{"compound": "bare Cu(111) versus α-cristobalite SiO2(101) with 4.9 single silanols per nm²", "system": "initial uptake of tetrakis(ethylmethylamido)hafnium with no inhibitor, precursor at 10 Pa", "method": "transition-state theory on rev-vdW-DF2//r²SCAN+rVV10 (no better than guessing on published processes)", "remark": "this method missed its lab check on sticking probabilities; first steps on ideal surfaces, not a film's selectivity; this approach missed its lab check on selectivity; uptake on Cu(111) may be too high; uptake on hydroxylated cristobalite may be too high", "log₁₀ of the Cu(111)-to-hydroxylated cristobalite uptake rate ratio at 150 °C": 0.0, "log₁₀ of the Cu(111)-to-hydroxylated cristobalite uptake rate ratio at 250 °C": -0.4, "log₁₀ of the Cu(111)-to-hydroxylated cristobalite uptake rate ratio at 350 °C": -1.5}